Cu2As2Se5 in C2/m; r2SCAN+rVV10; average frequency weighted by the Cu partial VDOS 135 cm^-1; average frequency weighted by the As partial VDOS 156 cm^-1; average frequency weighted by the Se partial VDOS 130 cm^-1
Mn₂PdO₆ in P3̄1m; r2SCAN+U+rVV10; average frequency weighted by the Mn partial VDOS 328 cm^-1; average frequency weighted by the Pd partial VDOS 267 cm^-1; average frequency weighted by the O partial VDOS 497 cm^-1
LaCr₃(BO₃)₄ in R32; r2SCAN+U; average frequency weighted by the La partial VDOS 129 cm^-1; average frequency weighted by the Cr partial VDOS 320 cm^-1; average frequency weighted by the B partial VDOS 892 cm^-1; average frequency weighted by the O partial VDOS 521 cm^-1
CsCrO3Cl in Pnma; r²SCAN; average frequency weighted by the Cs partial VDOS 54 cm^-1; average frequency weighted by the Cr partial VDOS 410 cm^-1; average frequency weighted by the Cl partial VDOS 167 cm^-1; average frequency weighted by the O partial VDOS 419 cm^-1
Ag2CdSiTe3S in Cm; r2SCAN+rVV10; average frequency weighted by the Ag partial VDOS 77 cm^-1; average frequency weighted by the Cd partial VDOS 88 cm^-1; average frequency weighted by the Si partial VDOS 327 cm^-1; average frequency weighted by the Te partial VDOS 110 cm^-1; average frequency weighted by the S partial VDOS 249 cm^-1
MgHgTe2 in P-4m2; r2SCAN+rVV10; average frequency weighted by the Mg partial VDOS 228 cm^-1; average frequency weighted by the Hg partial VDOS 58 cm^-1; average frequency weighted by the Te partial VDOS 101 cm^-1
Ca5VN5 in Pbcm; r²SCAN; average frequency weighted by the Ca partial VDOS 219 cm^-1; average frequency weighted by the V partial VDOS 385 cm^-1; average frequency weighted by the N partial VDOS 434 cm^-1
Ca₃Te₂Se in Immm; r2SCAN+rVV10; average frequency weighted by the Ca partial VDOS 164 cm^-1; average frequency weighted by the Te partial VDOS 98 cm^-1; average frequency weighted by the Se partial VDOS 116 cm^-1
CaFe₂P₂ in I4/mmm; r²SCAN; average frequency weighted by the Ca partial VDOS 153 cm^-1; average frequency weighted by the Fe partial VDOS 222 cm^-1; average frequency weighted by the P partial VDOS 280 cm^-1
R-Nb₂O₅; r²SCAN; average frequency weighted by the Nb partial VDOS 262 cm^-1; average frequency weighted by the O partial VDOS 428 cm^-1
TlVO₂(SO₄)·3H₂O in P2₁; r²SCAN; average frequency weighted by the Tl partial VDOS 44 cm^-1; average frequency weighted by the V partial VDOS 362 cm^-1; average frequency weighted by the H partial VDOS 1681 cm^-1; average frequency weighted by the S partial VDOS 673 cm^-1; average frequency weighted by the O partial VDOS 451 cm^-1
GaGeSe₃ in P3̄1m; r2SCAN+rVV10; average frequency weighted by the Ga partial VDOS 127 cm^-1; average frequency weighted by the Ge partial VDOS 209 cm^-1; average frequency weighted by the Se partial VDOS 143 cm^-1
GaAl₂P₃ in Cc; r²SCAN; average frequency weighted by the Ga partial VDOS 177 cm^-1; average frequency weighted by the Al partial VDOS 313 cm^-1; average frequency weighted by the P partial VDOS 311 cm^-1
LaMgSn₂ in I4̄2m; r²SCAN; average frequency weighted by the La partial VDOS 104 cm^-1; average frequency weighted by the Mg partial VDOS 160 cm^-1; average frequency weighted by the Sn partial VDOS 97 cm^-1
Y3Al3Cr2O12 in Ia-3d; r2SCAN+U; average frequency weighted by the Y partial VDOS 190 cm^-1; average frequency weighted by the Al partial VDOS 479 cm^-1; average frequency weighted by the Cr partial VDOS 325 cm^-1; average frequency weighted by the O partial VDOS 475 cm^-1
ThNI in P4/nmm; r2SCAN+rVV10; average frequency weighted by the Th partial VDOS 124 cm^-1; average frequency weighted by the N partial VDOS 473 cm^-1; average frequency weighted by the I partial VDOS 78 cm^-1
CdCON2H4Cl2 in P-1; r2SCAN+rVV10; average frequency weighted by the Cd partial VDOS 104 cm^-1; average frequency weighted by the C partial VDOS 1002 cm^-1; average frequency weighted by the O partial VDOS 487 cm^-1; average frequency weighted by the N partial VDOS 644 cm^-1; average frequency weighted by the H partial VDOS 1698 cm^-1; average frequency weighted by the Cl partial VDOS 164 cm^-1
PbMnO(BO3) in Pnma; r2SCAN+U; average frequency weighted by the Pb partial VDOS 82 cm^-1; average frequency weighted by the Mn partial VDOS 283 cm^-1; average frequency weighted by the B partial VDOS 875 cm^-1; average frequency weighted by the O partial VDOS 468 cm^-1
La₃MnGa₅O₁₄ in P321; r2SCAN+U; average frequency weighted by the La partial VDOS 126 cm^-1; average frequency weighted by the Mn partial VDOS 334 cm^-1; average frequency weighted by the Ga partial VDOS 251 cm^-1; average frequency weighted by the O partial VDOS 438 cm^-1
ZnSb2F12 in P-1; r2SCAN+rVV10; average frequency weighted by the Zn partial VDOS 184 cm^-1; average frequency weighted by the Sb partial VDOS 245 cm^-1; average frequency weighted by the F partial VDOS 329 cm^-1
Ba₃AlSb₃ in Cmce; r2SCAN+rVV10; average frequency weighted by the Ba partial VDOS 76 cm^-1; average frequency weighted by the Al partial VDOS 256 cm^-1; average frequency weighted by the Sb partial VDOS 94 cm^-1
MoMn₂P₁₂ in C2/c; r²SCAN; average frequency weighted by the Mo partial VDOS 221 cm^-1; average frequency weighted by the Mn partial VDOS 326 cm^-1; average frequency weighted by the P partial VDOS 340 cm^-1
MnCoGe in Pnma; r²SCAN; average frequency weighted by the Mn partial VDOS 172 cm^-1; average frequency weighted by the Co partial VDOS 219 cm^-1; average frequency weighted by the Ge partial VDOS 206 cm^-1
L10 CoNi in P4/mmm; r²SCAN; average frequency weighted by the Co partial VDOS 211 cm^-1; average frequency weighted by the Ni partial VDOS 211 cm^-1